DFT results

According to PBEsol on r²SCAN geometries, Ru impurity in zirconium disilicide in Cmcm (rich limits set by the pure elements or spontaneous vacancies, ignoring other compounds) (remark: the same calculation in r2SCAN missed its lab check) has an equilibrium Ea for Zr-vacancy-assisted diffusion from the ground-state site, Zr-rich of 10.58 eV and an equilibrium activation energy for diffusion by the Zr vacancy mechanism, relative to its most stable site (Si-rich limit) of 6.02 eV.
At the r²SCAN+rVV10 level, the removal of one surface atom as GeCl(g) on Cl-terminated Ge(100)-(2×1) (one Cl on each dimer atom) after adsorption of 12.5 O per nm² (1.28 nm² cell) (remark: not checked against measurements; a rebuilt layer, which a real surface needn't reach; an upper bound) shows an energy cost of removal at the easiest site found, with any ligands abstracted from the surface of 4.09 eV.
At the hybrid DFT (HSE06) level, Ba replacing Mg (BaMg) in rutile magnesium difluoride (remark: a further charge may be stable) shows a q_max (stable charge states) of 1 e and a q_min (lowest stable charge state) of 0.00 e.
At the r²SCAN+rVV10//rev-vdW-DF2 level, SiH3N(CH3)2* dissociation to SiH2N(CH3)2* + H* on the (10-12) face of Si-terminated TaSi2 carrying 3.9 N(CH3)2 per nm² (1.53 nm² cell) (remark: the same calculation in rev-vdW-DF2 missed its lab check on clean surfaces' barriers; the layer rearranges into a higher form than its reference, and a lower one may exist; any barrier to entering the layer is left out; no saddle, as the path falls straight to the products; the top lies below the separated reactants or products) shows a top of the proposed energy profile, with the gas-phase reactant as the zero of energy of -0.57 eV.